DFT results

HSE06 run on Ir5Pd (space group P4/mmm), on the lattice of Pt5Pd finished: bulk modulus = 237 GPa
PET-OMat-S (machine-learned potential) run on CaZrSiGeO7 (space group P1), -1.6% biaxial strain in the (001) plane finished: energy relative to the unstrained cell = 4.449 meV/atom, mean in-plane stress, positive in tension = -3.376 GPa
r2SCAN run on KNaTa2O6 (space group Amm2), +3% biaxial strain in the (100) plane, other dimensions held finished: calculated band gap = 2.95 eV
HSE06 run on Sr3Rh7Cu2 (space group R-3m), at 2.5 GPa finished: volume = 17.4 Å³ per atom
r2SCAN run on La2Sb4O8BrCl (space group I4/mmm) finished: lattice constant a = 5.460 Å, lattice constant c = 18.24 Å, density = 6.157 g/cm³, mean distance to the nearest neighbour = 2.365 Å
TPSS run on Al3SbAs2 (space group P-3m1), P3m1 order with 33% unlike pairs finished: density of states within about 0.4 eV of the Fermi level = 0.313 states/eV per atom
r2SCAN+rVV10 run on Si2H2Cl4 (space group P21/c), +0.5% uniaxial strain along [001] finished: volume = 22.6 Å³ per atom
LDA run on YAgCuGa (space group F-43m) finished: density of states within about 0.2 eV of the Fermi level = 0.320 states/eV per atom, mean Fermi velocity = 7.187 10⁵ m/s
PET-OMAD-S (machine-learned potential) run on NiSe2 (space group C2/m), +3.6% biaxial strain in the (001) plane finished: energy relative to the unstrained cell = 18.34 meV/atom, mean in-plane stress, positive in tension = 4.692 GPa
PET-OMat-S (machine-learned potential) run on MnGa2SbO8 (space group Cmmm) finished: bulk modulus = 170 GPa
LDA run on MnPd3Au4 (space group Immm) finished: calculated band gap = 0.00 eV
HSE06 run on Pb2Sn2S3Se (space group R-3m) finished: calculated band gap = 0.24 eV
r2SCAN run on NbAuMg (space group P63/mmc) finished: calculated band gap = 0.00 eV
TASK run on C4H4Cl2 (space group P-1), at 4.5 GPa finished: electron effective mass = 0.86 electron masses
PET-OMat-S (machine-learned potential) run on CdAlSbS (space group R3m) finished: elastic constant C44 = 19.09 GPa, Poisson's ratio (Hill average) = 0.298, longitudinal speed of sound in a polycrystal = 4.217 km/s, transverse speed of sound in a polycrystal = 2.260 km/s, elastic Debye temperature = 247.1 K
PBEsol run on In4AlN4Sb (space group R3m), +1% biaxial strain in the (0001) plane finished: volume = 17.3 Å³ per atom
r2SCAN run on TiWAlC (space group P-3m1) finished: density of states within about 0.2 eV of the Fermi level = 0.311 states/eV per atom
r2SCAN run on Ni2ZrTi (space group C2/m) finished: lattice constant a = 9.701 Å, lattice constant b = 3.124 Å, lattice constant c = 7.966 Å, density = 7.056 g/cm³, mean distance to the nearest neighbour = 2.533 Å, β of the conventional cell = 90.19 °
rMS-RPBEl run on HfTiPt2S8 (space group P2/m) (remark: doubtful: it includes the strain energy of another functional's geometry) finished: formation energy = -0.72 eV per atom
PBEsol run on Co4RuNi (space group P-6m2) finished: formation energy = 0.09 eV per atom
HSE06 run on AgCu2AsTe3S (space group Cm) (remark: doubtful: it includes the strain energy of another functional's geometry) finished: formation energy = -0.13 eV per atom
SCAN run on CrSeS (space group P3m1), on the lattice of VSeS finished: density of states within about 0.2 eV of the Fermi level = 0.468 states/eV per atom, mean Fermi velocity = 3.870 10⁵ m/s, spin polarisation near the Fermi level = 67.77 %, largest spin moment on one atom = 2.507 μB
r2SCAN run on Mg5HgSSe5 (space group R3) finished: formation energy = -1.29 eV per atom
HSE06 run on LiZrNiIn (space group P-43m) finished: density of states within about 0.4 eV of the Fermi level = 0.244 states/eV per atom